Calculated properties

At the r2SCAN level, NiAs-type RhBi (P63/mmc) (remark: metallic, and in good metals electrons carry most of the heat) shows an electronic thermal conductivity at 300 K from the Wiedemann–Franz law (PBEsol+SOC) of 23 W/mK, a K/G of 2.77, a longitudinal acoustic velocity of 3.92 km/s, a shear wave velocity of 1.94 km/s, an average elastic wave velocity v_m of 2.17 km/s, a Debye temperature of 235 K and a minimum lattice thermal conductivity of 0.57 W/mK.
At the r2SCAN level, hexagonal MnSn (P6/mmm) (remark: metallic, and in good metals electrons carry most of the heat) shows a PBEsol Wiedemann-Franz electronic thermal conductivity κ_el at 300 K of 9.5 W/mK, a K/G of 1.31, a longitudinal acoustic velocity of 4.21 km/s, a shear wave velocity of 2.59 km/s, an average elastic wave velocity v_m of 2.86 km/s, a Debye temperature of 313 K and a minimum lattice thermal conductivity of 0.71 W/mK.
According to r2SCAN, tetragonal TiNiAl₂ (P4/mmm) (remark: metallic, and in good metals electrons carry most of the heat) has a κ_e (Wiedemann–Franz, 300 K) of 55 W/mK, a K/G of 1.69, a longitudinal acoustic velocity of 7.30 km/s, a shear wave velocity of 4.20 km/s, an average elastic wave velocity v_m of 4.66 km/s, a Debye temperature of 579 K and a minimum lattice thermal conductivity of 1.5 W/mK.
At the r2SCAN level, cubic Nb₂MoRu (Fm3̄m) (remark: metallic, and in good metals electrons carry most of the heat) shows a κ_e (Wiedemann–Franz, 300 K) of 64 W/mK, a K/G of 2.23, a longitudinal acoustic velocity of 6.26 km/s, a shear wave velocity of 3.32 km/s, an average elastic wave velocity v_m of 3.71 km/s, a Debye temperature of 436 K and a minimum lattice thermal conductivity of 1.1 W/mK.
According to r2SCAN, body-centered cubic V (remark: metallic, and in good metals electrons carry most of the heat) has a κ_e (Wiedemann–Franz, 300 K) of 26 W/mK, a K/G of 6.65, a longitudinal acoustic velocity of 6.05 km/s, a shear wave velocity of 2.14 km/s, an average elastic wave velocity v_m of 2.43 km/s, a Debye temperature of 306 K and a minimum lattice thermal conductivity of 1.0 W/mK. When it is measured, the longitudinal speed of sound is 6 km/s (polycrystal, 293 K), the transverse speed of sound is 2.78 km/s (polycrystal, 293 K) and the Debye temperature is 399 K (0 K, from elastic constants).
According to r2SCAN, cubic Co₂PdTe₄ (Fd3̄m) (remark: metallic, and in good metals electrons carry most of the heat) has a κ_e (Wiedemann–Franz, 300 K) of 15 W/mK, a K/G of 2.87, a longitudinal acoustic velocity of 4.07 km/s, a shear wave velocity of 1.98 km/s, an average elastic wave velocity v_m of 2.23 km/s, a Debye temperature of 236 K and a minimum lattice thermal conductivity of 0.56 W/mK.
At the r2SCAN level, YPt3B (P4mm) (remark: metallic, and in good metals electrons carry most of the heat) shows a κ_e (Wiedemann–Franz, 300 K) of 78 W/mK, a K/G of 3.11, a longitudinal acoustic velocity of 4.41 km/s, a shear wave velocity of 2.09 km/s, an average elastic wave velocity v_m of 2.35 km/s, a Debye temperature of 279 K and a minimum lattice thermal conductivity of 0.76 W/mK.
According to r2SCAN, hexagonal YNb₂B₆ (P6/mmm) (remark: metallic, and in good metals electrons carry most of the heat) has a κ_e (Wiedemann–Franz, 300 K) of 65 W/mK, a K/G of 1.20, a longitudinal acoustic velocity of 9.10 km/s, a shear wave velocity of 5.72 km/s, an average elastic wave velocity v_m of 6.30 km/s, a Debye temperature of 870 K and a minimum lattice thermal conductivity of 2.5 W/mK.
At the r2SCAN level, tetragonal Ta₂MoGa (P4/mmm) (remark: metallic, and in good metals electrons carry most of the heat) shows a κ_e (Wiedemann–Franz, 300 K) of 26 W/mK, a K/G of 2.24, a longitudinal acoustic velocity of 5.00 km/s, a shear wave velocity of 2.64 km/s, an average elastic wave velocity v_m of 2.95 km/s, a Debye temperature of 345 K and a minimum lattice thermal conductivity of 0.88 W/mK.
According to r2SCAN, hexagonal Zr₃NiRhIrAl₃ (P6̄) (remark: metallic, and in good metals electrons carry most of the heat) has a κ_e (Wiedemann–Franz, 300 K) of 17 W/mK, a K/G of 2.47, a longitudinal acoustic velocity of 5.64 km/s, a shear wave velocity of 2.89 km/s, an average elastic wave velocity v_m of 3.24 km/s, a Debye temperature of 377 K and a minimum lattice thermal conductivity of 0.97 W/mK.
According to r2SCAN, orthorhombic Mo₃B (Cmcm) (remark: metallic, and in good metals electrons carry most of the heat) has a κ_e (Wiedemann–Franz, 300 K) of 15 W/mK, a K/G of 2.42, a longitudinal acoustic velocity of 6.87 km/s, a shear wave velocity of 3.54 km/s, an average elastic wave velocity v_m of 3.97 km/s, a Debye temperature of 501 K and a minimum lattice thermal conductivity of 1.4 W/mK.
At the r2SCAN level, hexagonal ordered Ti₂Ge₀.₅Si₀.₅C (P6̄m2) (remark: metallic, and in good metals electrons carry most of the heat) shows a κ_e (Wiedemann–Franz, 300 K) of 35 W/mK, a K/G of 1.40, a longitudinal acoustic velocity of 8.13 km/s, a shear wave velocity of 4.92 km/s, an average elastic wave velocity v_m of 5.44 km/s, a Debye temperature of 687 K and a minimum lattice thermal conductivity of 1.8 W/mK.
At the r2SCAN level, tetragonal TiCuGa₂ (P4/mmm) (remark: metallic, and in good metals electrons carry most of the heat) shows a κ_e (Wiedemann–Franz, 300 K) of 58 W/mK, a K/G of 1.74, a longitudinal acoustic velocity of 5.62 km/s, a shear wave velocity of 3.21 km/s, an average elastic wave velocity v_m of 3.57 km/s, a Debye temperature of 438 K and a minimum lattice thermal conductivity of 1.1 W/mK.
At the r2SCAN level, hexagonal YV₆Ge₆ (P6/mmm) (remark: metallic, and in good metals electrons carry most of the heat) shows a κ_e (Wiedemann–Franz, 300 K) of 21 W/mK, a K/G of 1.41, a longitudinal acoustic velocity of 6.62 km/s, a shear wave velocity of 4.00 km/s, an average elastic wave velocity v_m of 4.42 km/s, a Debye temperature of 529 K and a minimum lattice thermal conductivity of 1.3 W/mK.
At the r2SCAN level, tetragonal RuRh₂Al₃ (P4/mmm) (remark: metallic, and in good metals electrons carry most of the heat) shows a κ_e (Wiedemann–Franz, 300 K) of 140 W/mK, a K/G of 1.73, a longitudinal acoustic velocity of 6.88 km/s, a shear wave velocity of 3.93 km/s, an average elastic wave velocity v_m of 4.37 km/s, a Debye temperature of 551 K and a minimum lattice thermal conductivity of 1.5 W/mK.
At the r2SCAN level, orthorhombic Cu₂Al (Cmcm) (remark: metallic, and in good metals electrons carry most of the heat) shows a κ_e (Wiedemann–Franz, 300 K) of 150 W/mK, a K/G of 2.90, a longitudinal acoustic velocity of 5.55 km/s, a shear wave velocity of 2.70 km/s, an average elastic wave velocity v_m of 3.03 km/s, a Debye temperature of 391 K and a minimum lattice thermal conductivity of 1.1 W/mK.
According to r2SCAN, MgAl3 (Pm-3m) (remark: metallic, and in good metals electrons carry most of the heat) has a κ_e (Wiedemann–Franz, 300 K) of 190 W/mK, a K/G of 1.73, a longitudinal acoustic velocity of 7.25 km/s, a shear wave velocity of 4.14 km/s, an average elastic wave velocity v_m of 4.60 km/s, a Debye temperature of 530 K and a minimum lattice thermal conductivity of 1.3 W/mK.
At the r2SCAN level, hexagonal SmNiP (P6₃/mmc) (remark: metallic, and in good metals electrons carry most of the heat) shows a κ_e (Wiedemann–Franz, 300 K) of 18 W/mK, a K/G of 2.05, a longitudinal acoustic velocity of 5.29 km/s, a shear wave velocity of 2.88 km/s, an average elastic wave velocity v_m of 3.21 km/s, a Debye temperature of 367 K and a minimum lattice thermal conductivity of 0.91 W/mK.
At the r2SCAN level, rhombohedral AgAu₂Zn₄ (R3̄m) (remark: metallic, and in good metals electrons carry most of the heat) shows a κ_e (Wiedemann–Franz, 300 K) of 76 W/mK, a K/G of 4.58, a longitudinal acoustic velocity of 3.57 km/s, a shear wave velocity of 1.47 km/s, an average elastic wave velocity v_m of 1.66 km/s, a Debye temperature of 194 K and a minimum lattice thermal conductivity of 0.56 W/mK.
At the r2SCAN level, BaIr2BAs (I4mm) (remark: metallic, and in good metals electrons carry most of the heat) shows a PBEsol Wiedemann-Franz electronic thermal conductivity κ_el at 300 K of 19 W/mK, a K/G of 1.69, a longitudinal acoustic velocity of 4.19 km/s, a shear wave velocity of 2.41 km/s, an average elastic wave velocity v_m of 2.67 km/s, a Debye temperature of 296 K and a minimum lattice thermal conductivity of 0.69 W/mK.
At the r2SCAN level, hexagonal Zr₅CuBi₃ (P6₃/mcm) (remark: metallic, and in good metals electrons carry most of the heat) shows a κ_e (Wiedemann–Franz, 300 K) of 15 W/mK, a K/G of 1.78, a longitudinal acoustic velocity of 4.49 km/s, a shear wave velocity of 2.55 km/s, an average elastic wave velocity v_m of 2.83 km/s, a Debye temperature of 301 K and a minimum lattice thermal conductivity of 0.68 W/mK.
According to r2SCAN, rhombohedral Ti₃ON (R3c) (remark: metallic, and in good metals electrons carry most of the heat) has a κ_e (Wiedemann–Franz, 300 K) of 10 W/mK, a K/G of 1.83, a longitudinal acoustic velocity of 8.74 km/s, a shear wave velocity of 4.92 km/s, an average elastic wave velocity v_m of 5.47 km/s, a Debye temperature of 730 K and a minimum lattice thermal conductivity of 2.1 W/mK.
According to r2SCAN, Ti3B3N (Cmcm) (remark: metallic, and in good metals electrons carry most of the heat) has a κ_e (Wiedemann–Franz, 300 K) of 20 W/mK, a K/G of 1.29, a longitudinal acoustic velocity of 10.3 km/s, a shear wave velocity of 6.35 km/s, an average elastic wave velocity v_m of 7.01 km/s, a Debye temperature of 988 K and a minimum lattice thermal conductivity of 2.9 W/mK.
According to r2SCAN, cubic Na₃AuIn₂ (Fd3̄m) (remark: metallic, and in good metals electrons carry most of the heat) has a κ_e (Wiedemann–Franz, 300 K) of 9.7 W/mK, a K/G of 2.04, a longitudinal acoustic velocity of 3.03 km/s, a shear wave velocity of 1.65 km/s, an average elastic wave velocity v_m of 1.84 km/s, a Debye temperature of 186 K and a minimum lattice thermal conductivity of 0.40 W/mK.
At the r2SCAN level, TiPtCu4 (F-43m) (remark: metallic, and in good metals electrons carry most of the heat) shows a κ_e (Wiedemann–Franz, 300 K) of 30 W/mK, a K/G of 2.48, a longitudinal acoustic velocity of 5.17 km/s, a shear wave velocity of 2.65 km/s, an average elastic wave velocity v_m of 2.97 km/s, a Debye temperature of 379 K and a minimum lattice thermal conductivity of 1.1 W/mK.
According to r2SCAN, tetragonal BaCuGe₃ (I4mm) (remark: metallic, and in good metals electrons carry most of the heat) has a κ_e (Wiedemann–Franz, 300 K) of 49 W/mK, a K/G of 1.59, a longitudinal acoustic velocity of 4.29 km/s, a shear wave velocity of 2.51 km/s, an average elastic wave velocity v_m of 2.78 km/s, a Debye temperature of 299 K and a minimum lattice thermal conductivity of 0.68 W/mK.
At the r2SCAN level, Nb3Mo3Al2 (R32) (remark: metallic, and in good metals electrons carry most of the heat) shows a κ_e (Wiedemann–Franz, 300 K) of 6.2 W/mK, a K/G of 2.15, a longitudinal acoustic velocity of 6.37 km/s, a shear wave velocity of 3.41 km/s, an average elastic wave velocity v_m of 3.81 km/s, a Debye temperature of 448 K and a minimum lattice thermal conductivity of 1.1 W/mK.
At the r2SCAN level, Ni2PdSi2 (P4/mbm) (remark: metallic, and in good metals electrons carry most of the heat) shows a κ_e (Wiedemann–Franz, 300 K) of 38 W/mK, a K/G of 2.76, a longitudinal acoustic velocity of 6.21 km/s, a shear wave velocity of 3.07 km/s, an average elastic wave velocity v_m of 3.45 km/s, a Debye temperature of 449 K and a minimum lattice thermal conductivity of 1.3 W/mK.
According to r2SCAN, cubic LaPt₄In (F4̄3m) (remark: metallic, and in good metals electrons carry most of the heat) has an electronic thermal conductivity at 300 K from the Wiedemann–Franz law (PBEsol+SOC) of 8.4 W/mK, a K/G of 3.26, a longitudinal acoustic velocity of 3.90 km/s, a shear wave velocity of 1.82 km/s, an average elastic wave velocity v_m of 2.05 km/s, a Debye temperature of 228 K and a minimum lattice thermal conductivity of 0.59 W/mK.
According to r2SCAN, orthorhombic Mg₂Ir₃Zn₃ (Amm2) (remark: metallic, and in good metals electrons carry most of the heat) has a κ_e (Wiedemann–Franz, 300 K) of 37 W/mK, a K/G of 2.52, a longitudinal acoustic velocity of 4.57 km/s, a shear wave velocity of 2.33 km/s, an average elastic wave velocity v_m of 2.61 km/s, a Debye temperature of 316 K and a minimum lattice thermal conductivity of 0.85 W/mK.
According to r2SCAN, tetragonal RhPt (P4/mmm) (remark: metallic, and in good metals electrons carry most of the heat) has a κ_e (Wiedemann–Franz, 300 K) of 100 W/mK, a K/G of 2.42, a longitudinal acoustic velocity of 5.03 km/s, a shear wave velocity of 2.60 km/s, an average elastic wave velocity v_m of 2.91 km/s, a Debye temperature of 355 K and a minimum lattice thermal conductivity of 0.96 W/mK.
At the r2SCAN level, sudburyite (PdSb) (P63/mmc) (remark: metallic, and in good metals electrons carry most of the heat) shows a κ_e (Wiedemann–Franz, 300 K) of 50 W/mK, a K/G of 3.47, a longitudinal acoustic velocity of 4.17 km/s, a shear wave velocity of 1.90 km/s, an average elastic wave velocity v_m of 2.14 km/s, a Debye temperature of 233 K and a minimum lattice thermal conductivity of 0.59 W/mK.